According to harmonic transition-state theory on RPBE//rev-vdW-DF2, the elementary step Al(CH3)Cl* → AlCl* + CH3* on θ-CuAl2(001) with Al termination has a log10 of the rate constant of the forward reaction in s⁻¹ at 200 °C of 6.3, a log10 of the rate constant of the forward reaction in s⁻¹ at 300 °C of 7.5, a log10 of the rate constant of the forward reaction in s⁻¹ at 400 °C of 8.3 and a lg(k_rev/s⁻¹) at 300 °C, site-normalised, unit coverages of 10.5.